According to PBEsol ΔSCF on r2SCAN+rVV10 geometries, a C atom (in a molecule with no bond to the surface; bonded to H and 2 C; one of 5 alike) of intact adsorbed aniline on amorphous SiO2 surface with OH at an areal density of 4.1 nm⁻² (surface coverage 0.69 nm⁻²) (remark: its lab check passed, but had no case like this; one small patch, and a learned potential made the glass; the surface is metastable, as it has a lower form) has a C 1s core-level binding energy (CLBE, from the surface's pre-adsorption vacuum level, aligned to one measured peak) of 289.99 eV. At the rev-vdW-DF2 level, the elementary step CHC* + O* → C2* + OH* on Mo(321) (remark: not checked against measurements) shows a surface reaction energy ΔE, each adsorbate in its own cell of 0.57 eV. At the ωB97M-V//ωB97X-D3(BJ) level, electron-impact ion-pair formation from gas-phase Si(CF3)3 yielding rearranged Si(CF3)2⁺ and the CF3⁻ anion (remark: not checked against measurements) shows a 0 K thermochemical threshold energy of 8.28 eV. According to LAK on r2SCAN geometries, an O atom (bonded to 3 Ga; 2.91 Å from the defect) at an O vacancy (charge +2; the missing O was bonded to 3 Ga; nearest metals Ga at 2.3 Å, Ga at 2.6 Å, Ga at 2.8 Å, Ga at 2.8 Å and Zn at 2.9 Å) in amorphous indium gallium zinc oxide with an atomic ratio of In:Ga:Zn = 1:3:2 (remark: such values missed their lab check; a learned potential made the glass) has a ¹⁷O NMR quadrupolar coupling parameter C_Q of 6.54 MHz. According to ωB97X-D3(BJ), gaseous Ir(PF3)⁻ (singlet, anion of: (trifluorophosphine)iridium) (remark: a ground state's spin is unsure) has a net atomic charge of iridium in the Hirshfeld scheme of -0.62 e and a sum of Hirshfeld atomic charges over the PF₃ ligand of -0.38 e. According to rev-vdW-DF2//r2SCAN+rVV10, the reaction Ru(tmm)(CO)3 → C7H5O3Ru* + H* (by C-H scission; Ru(tmm)(CO)3 = tricarbonyl(trimethylenemethane)ruthenium) at a full inhibitor layer of 1-hexyne (bound by BuCCH → C6H9* + ½ H2; 6.3 per nm²) on clean Ru(0001) (supercell area of 1.57 nm²) (remark: not checked against measurements; a structure isn't fully relaxed; from a constrained structure, not a true saddle) has a TS energy relative to separated reactants of 7.94 eV, an activation energy Ea referenced to the adsorbed state of 8.25 eV and a shift of the transition-state energy by the inhibitor, inhibited less uninhibited surface, each at its best site of 10.97 eV. At the r2SCAN-D4/SMD//B3LYP-D4 level, the aqueous cleavage of the Si-Si bond of Si(OSiH3)(SiH3)(OH)-SiH3 (a cluster model of silicon with oxygen) by HF (3 additional explicit H₂O, etchant at 1 mol L⁻¹, alternative pathway (associative) rather than the lowest found) (remark: this method missed its lab check) shows a ΔG‡(25 °C, largest rise from reactants or any earlier minimum) of 72.3 kJ/mol. At the HSE06 (partly with r2SCAN force constants) + T-matrix and Boltzmann transport level, a P dopant on a Si site in beta-Si3N4 (q = -1, P relaxed off-site to a vacancy–interstitial-like geometry, no electron–phonon scattering, defect density 1e20 cm⁻³, isotropic average) (remark: the same calculation in r2SCAN missed its lab check on dopants that give free carriers; the defect's scattering is probably a little low; this method makes the pure crystal's conductivity far too high) shows an added lattice thermal resistivity Δ(1/κL) at 300 K of 4.0 m K/kW. At the RPBE level, a single Sb adatom on Co(0001) (remark: the same calculation in r2SCAN+rVV10 missed its lab check on barriers) shows a hopping barrier along the easiest diffusion direction of 0.033 eV. According to PBEsol, S impurity in the Σ17 (410)/[001] symmetrical tilt grain boundary of fcc Cu (area per solute atom of 0.79 nm²) (remark: only its sign in r2SCAN was checked against measurements) has an effect of solute on work of separation, per solute atom, Rice-Wang (positive = cohesion-enhancing, negative = embrittling), ground-state solute site on either fracture surface of -1.64 eV. At the r2SCAN level, a Ga atom (bonded to 4 O; 3.94 Å from the defect) at interstitial H (charge -1; as a hydroxyl; nearest metals Ga at 2.5 Å, Ga at 2.5 Å, Zn at 2.6 Å, Zn at 2.7 Å and Ga at 3.1 Å) in amorphous Ga-Zn oxide (Ga:Zn = 2:1) (remark: such values missed their lab check; a learned potential made the glass; metals trap two of the electrons, and in HSE06 such forms are almost never as stable as charge +1; includes a lasting rearrangement of the glass; the sign means little, as η is near 1) shows a ⁷¹Ga quadrupolar coupling constant C_Q of 20.7 MHz and a ηQ of 0.93. At the B2GP-PLYP-D3(BJ)//ωB97X-D3(BJ) level, the gas-phase dissociative ionization e⁻ + WOBr4 → WBr4⁺ + O + 2 e⁻ (remark: not checked against measurements) shows a 0 K thermochemical threshold energy of 13.81 eV. At the rev-vdW-DF2 level, the elementary step CH3C(CH2)CH3* → CH3C(CH2)CH2* + H* on β-Mo2N(001) (Mo/N termination) shows a TS C···H distance (bond cleavage) of 1.56 Å, an imaginary frequency of the transition state (magnitude, rigid slab) of 871 cm-1, a net charge on the adsorbate at the saddle point (Bader partitioning) of -0.65 e and a zero-point energy correction to the forward activation energy of -0.13 eV. According to scalar-relativistic MP2, the Cu + Ru system (two neutral atoms in free space) (state: lowest found, energy reference: free atoms) (remark: not checked against measurements; less sure, as one determinant describes the pair poorly) has an energy relative to the separated atoms at R = 1 Å of 121.8 eV, an energy relative to the separated atoms at R = 1.1 Å of 75.38 eV, an energy relative to the separated atoms at R = 1.2 Å of 46.14 eV and an energy relative to the separated atoms at R = 1.5 Å of 10.49 eV. According to LAK, D022 NbPd3 (at the r2SCAN equilibrium geometry) has a ρλ along the a axis at constant λ of 11.3 ×10⁻¹⁶ Ω m², a c-axis ρ₀λ figure of merit in the constant-mean-free-path approximation of 20.6 ×10⁻¹⁶ Ω m² and a constant-mean-free-path ρλ (harmonic mean over the three principal axes) of 13.3 ×10⁻¹⁶ Ω m². At the r2SCAN level, an H2O impurity (one molecule, intact or as two OH) in amorphous 2:1:2 In-Ga-Zn oxide (charge 0, as two hydroxyls, with O bonded to Zn at 1.90 Å, In at 2.18 Å, and O bonded to Zn at 2.06 Å, Zn at 2.16 Å, Zn at 2.22 Å) (remark: a learned potential made the glass) shows a harmonic wavenumber of the highest localised defect vibration (host immobilised) of 3666 cm-1 and a mean Bader charge on those oxygen atoms of -1.29 e. At the HSE06 level, a missing Al atom in 2H-AlN (charge -2, spin 1/2, about Cs symmetry, nucleus: N with 3 Al at 1.87 to 1.88 Å, with the most spin) shows a smallest-magnitude principal value of the ¹⁴N hyperfine tensor of -7.04 MHz, an intermediate-magnitude principal value of the ¹⁴N hyperfine tensor of -7.12 MHz, a ¹⁴N hyperfine A-tensor eigenvalue with the largest absolute value of 104 MHz and a core spin-polarisation contribution to the ¹⁴N Fermi contact term of -36.7 MHz. At the transition-state theory on rev-vdW-DF2//r2SCAN+rVV10 (no better than guessing on published processes) level, the initial uptake of tricarbonyl(trimethylenemethane)ruthenium after the inhibitor butanethiol (100 Pa; a layer with a one-molecule gap in each cell wherever it stays) on disordered RuO2 layer on Ru(0001), with 3.8 OH per nm² (a model of ruthenium's native oxide) versus amorphous SiO2 with 4.1 OH per nm² (precursor at 10 Pa) (remark: this method missed its lab check on sticking probabilities; first steps on ideal surfaces, not a film's selectivity; one patch of a glass that a learned potential made; the limits are for a further step that takes 1 s or no time; the reference surface relaxed to a lower form; the slab has a lower form; this approach missed its lab check on selectivity; uptake on oxidised Ru is rough) shows a log₁₀ of uptake rate on oxidized Ru over SiO2 (lower limit, 150 °C) of -15.9, a log₁₀ of uptake rate on oxidized Ru over SiO2 (lower limit, 250 °C) of -13.0, a log₁₀ of uptake rate on oxidized Ru over SiO2 (lower limit, 350 °C) of -10.8, a log10(rox-Ru/r_SiO2) upper bound (150 °C) of -13.5, a log10(rox-Ru/r_SiO2) upper bound (250 °C) of -8.7 and a log10(rox-Ru/r_SiO2) upper bound (350 °C) of -5.2. At the HISS level, a regular Si-Si bond near the interface of SiO2 on Si(001) under 1.5% biaxial compression (1.6 Å into the Si from interface 1, at a site bonded to 1 O + 3 Si, Fermi level at the VBM of Si) (remark: one site in one model; not checked against measurements) shows an E_f(q = 0) relative to the neutral as-built site of 0.00 eV. According to ωB97M-V//PBE0-D3(BJ), the gas-phase reaction Mo(OtBu)5 → Mo(OtBu)4 + OtBu (remark: not checked against measurements; a ground state's spin is unsure) has a bond strength as the dissociation enthalpy at T = 298 K of 261.2 kJ/mol, a ΔrG (298 K, 1 bar) of 199 kJ/mol, a ΔrG (500 K, 1 bar) of 157 kJ/mol and a ΔrG (700 K, 1 bar) of 115 kJ/mol. At the RPBE//rev-vdW-DF2 level, the NH adlayer on the Al-terminated Al3Ta(110) surface (A = 1.4 nm²) (remark: not checked against measurements; the surface itself rearranges) shows an integral formation energy per adsorbate at 10.8 nm⁻², NH3(g)/H2(g) references of -0.17 eV, an integral formation energy per adsorbate at 12.9 nm⁻², NH3(g)/H2(g) references of -0.06 eV and an integral formation energy per adsorbate at 15.1 nm⁻², NH3(g)/H2(g) references of -0.02 eV. According to LDA, LaAlO3 (perovskite) (epitaxial (001) film, -3% in-plane biaxial strain, I4/mcm symmetry, axes apc ≤ bpc) (remark: not checked against measurements) has a unit-cell dimension a of 3.636 Å, a lattice parameter b of 3.636 Å, a unit-cell edge length c of 3.852 Å, a cell volume per formula unit of 50.93 Å^3 and an average inter-octahedral bond angle at the shared anions of 169.9 °. At the r2SCAN+rVV10 level, the reaction C2H4(g) → C2H4* (addition to dangling bonds; one C atom bonds to the bare site) at a bare C atom at a step's edge on otherwise H-terminated 4H-SiC(0001) with bilayer steps (neighbouring C site occupied by H, cell area 2.62 nm²) (remark: not checked against measurements) shows an adsorption energy before reaction (negative if bound) of -0.25 eV and a reaction energy with the separated reactants as the zero of energy, to the product of -0.53 eV. According to rev-vdW-DF2 on r2SCAN+rVV10 geometries, the reaction Si-O + HBr → Si-Br + H-O of one molecule with one Si-O bond in porous organosilicate glass (SiCOH) with a CH3:Si ratio of 2:3 (Si27C18O45H54 model) (at one 1.63 Å bond in a bridge with Si–O–Si angle 151°, chosen for an energetically low product, nearest neighbours 3 O and 1 C for the attacked Si and 2 Si for the leaving O) (remark: the same calculation in r2SCAN+rVV10 missed its lab check on reaction energies; the glass is a bond-switching model) has an energy change on reaction, starting from the free gas and the gas-free glass (negative when favoured) of -0.21 eV. At the ωB97X-D3(BJ) level, gaseous Mg(OAc)2⁻ (doublet, anion of: bis(acetato)magnesium) (remark: the ion is at best metastable) shows a vibrational zero-point energy of 2.790 eV. According to PBEsol on r2SCAN geometries, Mo substituting for Zr at the I2 intrinsic stacking fault on (0001) in Zr in P6_3/mmc, No. 194 (remark: not checked against measurements; a lower structure may be missing) has an E_seg at the site nearest the fault plane, negative for binding of -0.096 eV and a segregation energy at the lowest-energy site near the fault (negative = bound) of -0.246 eV. According to HSE06 on r2SCAN+rVV10 geometries, the 180° domain wall on (10-10) in wurtzite GaN (the zigzag inversion boundary IDB*) (remark: not checked against measurements; small changes of the gap are unreliable) has a theoretical band gap Eg (of a single domain, on the supercell's k-mesh) of 3.22 eV, a theoretical band gap Eg (with the walls, on the supercell's k-mesh) of 3.22 eV, a VBM shift relative to a single domain of 0.03 eV and a CBM shift with respect to the single domain of 0.03 eV. According to PBE0-D3(BJ), gaseous Zr(iBu)4 has an electric dipole moment of 0.28 D, an orbital energy of the HOMO of -6.71 eV, a theoretical HOMO–LUMO gap of 5.91 eV, a zero-point vibrational correction of 1256.1 kJ/mol, a standard molar entropy S°_m(298 K) of 726 J/(mol K) and a harmonic frequency of the strongest IR band of 3113 cm-1. At the HSE06 level, Er-doped wurtzite AlN with Er on 16.7% of cation sites (single-domain, fully relaxed Al40Er8N48 supercell, one special quasi-random structure) (remark: the same calculation in r2SCAN+rVV10 missed its lab check) shows a piezoelectric strain constant d33 of 9.6 pm/V, a piezoelectric strain constant d31 of -4.1 pm/V, a piezoelectric strain constant d15 of -3.5 pm/V and a d33,f piezo coefficient of a clamped thin film (c-axis direction) of 6.27 pm/V. According to ωB97M-V//ωB97X-D3(BJ), rearranged CoBr3⁺ → CoBr2⁺ + Br (gas phase) (remark: not checked against measurements; a ground state's spin is unsure) has an E_diss at 0 K of 1.96 eV. According to transition-state theory on optB88-vdW//r2SCAN+rVV10, the reaction Ru(PhEt)(Et-chd) → RuC8H12* + C8H10* (Ru(PhEt)(Et-chd) = (1-ethyl-1,4-cyclohexadiene)(ethylbenzene)ruthenium) on a-Ta2O5 slab with 4.7 surface OH per nm² (supercell area 1.27 nm², p_gas = 10 Pa) (remark: r2SCAN+rVV10 missed its lab check on sticking probabilities; a lower path may exist; crowded by its periodic images; one patch of a glass that a learned potential made; the saddle may be that of another motion; the slab has a lower form; with estimated vibrations) has a log10 k_fwd (k_fwd in s⁻¹, adsorbed reactant) at 250 °C of -4.8. At the r2SCAN-D4//ωB97X-D3(BJ) level, gaseous TiF2 (name: titanium difluoride) shows a vertical IP of 8.08 eV.